Calculations on WY₂Ba₃O₉ in Immm, orthorhombic with DFT-r2SCAN yield a net magnetic moment of 0.00 μB/atom.
With DFT-r2SCAN, we obtain for Sr3Pt2Zn3 in Cmcm a net magnetic moment of 0.00 μB/atom.
Calculations on Pt₂LaLi₃ in P6/mmm, hexagonal with DFT-r2SCAN yield a net magnetic moment of 0.00 μB/atom.
Calculations on RbSnS4 in P21/c with r2SCAN+rVV10 yield a net magnetic moment of 0.00 μB/atom.
Calculations on Ba₇Sr₈VO₃₂ in P1, triclinic with r2SCAN0 (remark: the magnetic order is undecided) yield a net magnetic moment of 0.02 μB/atom.
Calculations on IrScO₃ in Pnma, orthorhombic with DFT-r2SCAN yield a net magnetic moment of 0.00 μB/atom.
With DFT-HSE06, we obtain for BeZn₂O₃ in Imm2, orthorhombic a net magnetic moment of 0.00 μB/atom.
With r2SCAN+rVV10, we obtain for Tl2SiSe3 in P-1 a net magnetic moment of 0.00 μB/atom.
With r2SCAN+rVV10, we obtain for PdLi₂Sb in F4̄3m, cubic a net magnetic moment of 0.00 μB/atom.
With DFT-r2SCAN, we obtain for Zn₇Au₂Cu₂ in C2/m, monoclinic a net magnetic moment of 0.00 μB/atom.
Calculations on InLaO in P4/nmm, tetragonal with r2SCAN+rVV10 yield a net magnetic moment of 0.00 μB/atom.
Calculations on Ir₂Ac₄Cl in R3̄m, rhombohedral with r2SCAN+D4 yield a net magnetic moment of 0.00 μB/atom.
Calculations on GaPSe2S2 in P222 with HSE06+D3 yield a net magnetic moment of 0.00 μB/atom.
Calculations on AlCd₂AgS₄ in I4̄2m, tetragonal with r2SCANh yield a net magnetic moment of 0.00 μB/atom.
Calculations on SnNb₇ in Fmmm, orthorhombic with DFT-r2SCAN yield a net magnetic moment of 0.00 μB/atom.
Calculations on Ga₃Pt₈La₃ in Pnnm, orthorhombic with r2SCAN+rVV10 yield a net magnetic moment of 0.00 μB/atom.
Calculations on CuBaSb₂ in Cmcm, orthorhombic with r2SCAN+rVV10 yield a net magnetic moment of 0.00 μB/atom.
With DFT-HSE06, we obtain for W₂Zn₂Li₂O₉ in P3̄c1, trigonal a net magnetic moment of 0.00 μB/atom.
Calculations on Cu₁₆Ni₄₇Na in I4/mmm, tetragonal with DFT-r2SCAN yield a net magnetic moment of 0.42 μB/atom.
With r2SCAN+rVV10, we obtain for Sr3AlAs3 in Cmce a net magnetic moment of 0.00 μB/atom.
Calculations on NbTbO₄ in C2/c, monoclinic with r2SCAN+rVV10 (remark: 4f moments left out) yield a net magnetic moment of 0.00 μB/atom.
Calculations on Au₂CuAsSe₄ in I4̄, tetragonal with r2SCAN+rVV10 yield a net magnetic moment of 0.00 μB/atom.
With DFT-r2SCAN, we obtain for Rh₄MgSc₂Ge₃ in P4̄m2, tetragonal a net magnetic moment of 0.00 μB/atom.
Calculations on Rh₃₁Mg in Pm3̄m, cubic with DFT-r2SCAN yield a net magnetic moment of 0.00 μB/atom.